transition-state theory on rev-vdW-DF2//r2SCAN+rVV10 predicts that bis(ethylcyclopentadienyl)ruthenium adsorbed on a full inhibitor layer of HCOOH (bound by HCOOH + OH* → CHO2* + H2O; 4.1 per nm²), less one molecule per cell, on amorphous SiO2 with 4.1 OH per nm² (1.45 nm² cell) (remark: not checked against measurements; one patch of a glass that a learned potential made; the slab has a lower form; with estimated vibrations) has an Arrhenius activation energy of molecular desorption at 250 °C of 0.64 eV, a log10 k_des (k_des in s⁻¹) for desorption of the intact molecule at 150 °C of 10.6, a log10 k_des (k_des in s⁻¹) for desorption of the intact molecule at 250 °C of 12.1 and a log10 k_des (k_des in s⁻¹) for desorption of the intact molecule at 350 °C of 13.1.
HSE06 + Boltzmann transport with a constant relaxation time predicts that Zr5Pd9P7 (space group Amm2, #38) (r²SCAN meta-GGA geometry, axes labelled b, c, a from longest to shortest) (remark: the same calculation in r2SCAN missed its lab check on Hall coefficients for a constant mean free path; a component's sign depends on the scattering that is assumed) has a low-field Hall coefficient R_0 for H ∥ a at T = 295 K of -10.2 ×10⁻¹⁰ m³/C, an ordinary R_H (B ∥ b, B → 0, 295 K) of -1.85 ×10⁻¹⁰ m³/C, a weak-field ordinary Hall constant at 295 K for a c-axis field (positive if hole-like) of 38.1 ×10⁻¹⁰ m³/C and a low-field ordinary Hall constant at 295 K, averaged over field directions (positive if hole-like) of 8.66 ×10⁻¹⁰ m³/C.
DD-r2SCAN predicts that the point defect Hg_Ge in Ge (total spin moment of 2 μB in the 0 charge state and 1 μB in the -1 charge state) (remark: the spin is unsure; depends on the cell's size) has a mass-weighted lattice relaxation ΔQ between the 0 and -1 charge states of 1.26 amu^½ Å and a ΔR_max between charge states 0 and -1 of 0.04 Å.
r2SCAN+rVV10//rev-vdW-DF2 predicts that TiCl4 adsorbed on Al-terminated γ-TiAl(110) (remark: the same calculation in rev-vdW-DF2 missed its lab check; the slab's lower magnetic state isn't used) has an adsorption energy E_ads (negative = bound) of -2.63 eV and an E_f [reference phases: Ti(s), HCl(g), H2(g)] of -7.67 eV.
HSE06-D3(BJ)//r2SCAN+rVV10 predicts that the reaction SbH* → Sb* + H* (decomposition of an adsorbed fragment; the group's H moves to a surface Si atom that is two bonds from its site) bridging the two atoms of one dimer (Si and Si) on otherwise clean Si(001)-2×1 (2.36 nm² cell) (remark: not checked against measurements) has a Δ_rE of -0.35 eV.
HSE06 on r2SCAN+rVV10 geometries predicts that Ca-doped monoclinic Hf0.5Zr0.5O2 (P21/c) with Ca on 3.12% of cation sites and charge-compensating vacancies on 1.56% of O sites (film constrained in plane to the (111) net of the polar phase, biaxially strained by +3%, own lowest-energy orientation, alloy modeled by one Zr16Hf15CaO63 SQS) (remark: not checked against measurements) has a theoretical energy gap (counting any defect levels) of 5.17 eV.
PBE0-D3(BJ)/SMD//B3LYP-D4 with no outer waters predicts that the aqueous conversion of [Zr(O2)(OH)3(H2O)]⁻ (roughly trigonal prismatic, singlet, ligand bound by 2 O) to [Zr(O2)(OH)3]⁻ (trigonal bipyramidal, singlet, ligand bound by 2 O) (balanced by liquid water; ligand, in any protonation state: peroxide) (remark: not checked against measurements) has a ΔG°(25 °C) of -1.4 kJ mol⁻¹.
rev-vdW-DF2 predicts that an ordered monolayer of the sulfonic acid C10H5F17O3S (R-SO3H → RSO3* + H*, R = 1H,1H,2H,2H-perfluorodecyl, H* on a surface anion) on clean (111) facet of Cu2O (areal density 3.23 nm⁻², 1-molecule supercell) (remark: not checked against measurements; a non-stoichiometric surface may be more stable; includes a rearrangement of the surface) has an average reaction energy per adsorbate (uncoated surface and gas as reference, negative = favourable) of -2.86 eV and a reaction energy per unit area relative to the uncoated surface and gas-phase molecules (negative = favorable) of -9.2 eV/nm².
scalar-relativistic r2SCAN gives an isolated pair of neutral As and Xe atoms (lowest electronic state found) an ε_HOMO(R = 0.3 Å) of -3.09 eV, an ε_HOMO(R = 0.35 Å) of -1.92 eV, an ε_HOMO(R = 0.4 Å) of -2.61 eV, an ε_HOMO(R = 0.45 Å) of -3.87 eV, an ε_HOMO(R = 0.5 Å) of -2.92 eV and an ε_HOMO(R = 0.6 Å) of -3.77 eV.
ωB97M-V/SMD//B3LYP-D4 with 12 explicit outer waters predicts that the aqueous equilibrium [MoO(OH)3(H2O)] + Cl⁻ + H⁺ ⇌ [MoOCl(OH)2(H2O)2] (remark: not checked against measurements, and ωB97M-V/SMD's mean absolute error on binding constants is 1.8 log units) has a log K at 25 °C of 1.8 and a Δ_rG° at 25 °C of -10.0 kJ mol⁻¹.
PBE0-D3(BJ) predicts that the gas-phase reaction TiCl4(NMe3) → TiCl4 + NMe3 has a Ti-N bond distance to the departing ligand in the reactant complex of 2.405 Å, a total Wiberg-Mayer bond order to the leaving ligand of 0.28, a relaxed bond stiffness (inverse compliance) of the bond being cleaved of 52 N/m, a sum of Bader atomic charges over the leaving ligand in the reactant of 0.10 e and a non-ZPE-corrected dissociation energy to fragments in their unrelaxed geometries of 132 kJ mol⁻¹.
PBEsol predicts that a rutile TiO2 supercell (8 formula units) containing 1 oxygen vacancy and 2 Al substituting for Ti (lowest arrangement found, (110) film strained 50% of the way to the lattice of SnO2, space group P1) (remark: not checked against measurements; its symmetry isn't settled) has a lowest zone-centre optical mode frequency (23-atom cell, LO–TO splitting neglected) of 16 cm^-1 and a max. optical phonon freq. at Γ (23-atom cell, no NAC) of 847 cm^-1.
r2SCAN + one-dimensional multiphonon theory with HSE06 coupling gives Au on Si's site in 4H-SiC (space group P63mc) (on the hexagonal site of Si, net spin 2 μB at charge +1 and 3 μB at charge 0) (remark: from an extrapolated curve; such values missed their lab check badly, and real capture can be far faster) a hole trapping cross-section at 300 K, direct multiphonon mechanism, trap charge 0 before capture of 3.9e-15 cm².
ωB97M-V/SMD//B3LYP-D4 with no outer waters gives aqueous [WF6]⁻ (octahedral, doublet) a W charge in Knizia's intrinsic atomic orbital scheme of 2.28 e, a mean IAO charge of the coordinated fluorine atoms of -0.55 e and a spin population on W of 0.85.
PBE0-D3(BJ) gives the gas-phase reaction GaH2(OtBu) → GaH(OtBu) + H (remark: not checked against measurements) a BDE_298 of 314.8 kJ mol⁻¹ and a ΔS(298 K, 1 bar) for the reaction of 119 J/(mol K).
rev-vdW-DF2 predicts that SiH on Ru(10-15) (cell cross-section 1.35 nm^2) (remark: at best metastable in rev-vdW-DF2) has a work function for an areal density of 3.0 adsorbates per nm² of 4.94 eV, a Bader net charge per adsorbed species (mean) at 3.0/nm² of 0.34 e, a work function for an areal density of 14.8 adsorbates per nm² of 4.41 eV and a Bader net charge per adsorbed species (mean) at 14.8/nm² of 0.43 e.